DFT results

1. HfN2Sc2 (R-3m, no. 166): HSE06 density of states within about 0.4 eV of the Fermi level 0.422 states/eV per atom
2. Hf2Pt9Ti (P4/mmm, no. 123): TM density of states within about 0.4 eV of the Fermi level 0.404 states/eV per atom
3. CuLa2NiPd(010) (P21/m, no. 11), 8.3 Å thick layer: PBEsol surface energy 1.21 J/m2
4. BaAu2GaGe (Cmme), Sn substituting for Ga, 1 in 6: WC density of states within about 0.4 eV of the Fermi level 0.475 states/eV per atom
5. B2 iron monoaluminide, hafnium on the iron site, on 1 of 16 sublattice sites: optB86b-vdW (remark: doubtful) net spin moment of the cell 7.245 μB
6. IrAl3 (P63/mmc), Hf substituting for Ir, 25% Hf: r2SCAN density of states within about 0.4 eV of the Fermi level 0.295 states/eV per atom
7. MoNiRu2(100) (Imm2, no. 44), 8.1 Å thick layer: r2SCAN mean distance to the nearest neighbour 2.526 Å, distance between the film's outermost nuclei 6.637 Å, shortest distance between two atoms 2.430 Å
8. Mg2PdAu8 (C2/m), (110) surface, 11.6 Å film: PBEsol density of states within about 0.2 eV of the Fermi level 0.311 states/eV per atom